Calculated properties

Within r²SCAN ΔSCF on r²SCAN+rVV10 geometries, a surface Hf atom (bonded to 5 O, and to F of the adsorbate; 1.7 Å below the adsorbate-free surface's top heavy atom) beside reacted HF (split into F (on Hf) and H (on O)) on clean amorphous HfO2 surface (at a coverage of 0.84/nm²) (remark: its lab check passed, but had no case like this; one small patch, and a learned potential made the glass; its calibration, in a metal, may not carry over; other products may be lower; less sure for a transition metal in a compound) is found to have a Hf 4f7/2 binding energy (referenced to the vacuum level of the adsorbate-free surface, calibrated to one measured line) of 22.10 eV. Rh(111) surface under thermal ALD of Rh with RhH(PF3)4, O2 and NH3 supplied in turn (doses: 10 Pa for 2 s then 100 Pa for 10 s then 100 Pa for 10 s, with 5 s purges) was studied in a mean-field microkinetic model on rev-vdW-DF2 (worse than guessing on published processes) (remark: this model missed its lab check; unlimited, CVD-like growth from an endless supply of gas; not yet steady), where its net number of Rh atoms deposited per unit area per cycle at 100 °C equals 2.2 atoms/nm². Within ωB97X-D3(BJ), the reactant complex of the gas-phase ligand exchange PtH(CH3)(cod) + AlH3 → PtH2(cod) + AlH2(CH3) (singlet; cod: 1,5-cyclooctadiene) is found to have a d(Al–C) for the bond formed by the reaction of 3.21 angstrom and a Mayer bond order of the Al–C bond formed in the reaction of 0.00. A Cl atom (in Cl3Ti; bonded to Ti) of the adsorbed product of the step TiCl4 → TiCl3* + Cl* on bare Ir(111) slab (at a coverage of 0.98/nm²) was studied in RPBE ΔSCF on r²SCAN+rVV10 geometries (remark: not checked against measurements; the product may have lower forms), where its Cl 2p3/2 binding energy shift relative to Cl bonded to Ti in gas-phase TiCl4 (work function of the adsorbate-free surface added) equals -2.41 eV. A freestanding 0.17-nm-thick (010)-oriented thin film of PdSi [No. 62] (1 atom thick, at 300 K, current in the [001] direction) was studied in PBEsol on rescaled r²SCAN geometries (remark: not checked against measurements; as cut, the layer is separate chains rather than a bonded sheet; partly reconstructed from the ideal cut), where its G_ball/W (ΔE_F = -0.2 eV) equals 2.74 G₀/nm, its G_ball/W (ΔE_F = -0.1 eV) equals 2.59 G₀/nm, its G_ball/W (ΔE_F = +0.1 eV) equals 1.41 G₀/nm and its G_ball/W (ΔE_F = +0.2 eV) equals 0.896 G₀/nm. Fe_Mg in MgO (μ_tot(q = +1) = 5 μB, μ_tot(q = 0) = 4 μB) was studied in HISS (remark: this method missed its lab check), where its (+1/0) defect level above the top of the valence band equals 3.28 eV and its (+1/0) defect level below the bottom of the conduction band equals 4.53 eV. The etch step (*Si)3CH + H(g) → (*Si)2CH2 + *Si• (H• breaking the C-Si back bond, from the C side) on 4H-SiC(000-1), with one H on each top C atom (0.98 nm² cell) was studied in transition-state theory on r²SCAN+rVV10 (remark: this method missed its lab check on barriers; a lower path may exist; on the hexagonally stacked one of this polytype's two terraces; semilocal DFT tends to lower or remove radicals' barriers), where its log10 of the elementary-step rate per free surface site in s⁻¹ from the gas at p = 1 Torr and T = 25 °C equals -12.8, its log10 of the elementary-step rate per free surface site in s⁻¹ from the gas at p = 1 Torr and T = 250 °C equals -5.1 and its log10 of the elementary-step rate per free surface site in s⁻¹ from the gas at p = 1 Torr and T = 600 °C equals -1.0. The reaction N-H* + AlMeCl2 → N-AlCl2* + CH4 (first ligand exchange) on NH2/NH-terminated β-Si3N4(0001) (6.0 and 6.0 nm⁻², respectively) (A_cell = 1.50 nm²) was studied in r²SCAN+rVV10 (remark: this method missed its lab check on barriers), where its energy barrier relative to the adsorbed reactants equals 1.57 eV, its TS energy relative to isolated reactants equals -0.53 eV and its activation barrier for the reverse reaction, starting from the adsorbed products equals 0.99 eV.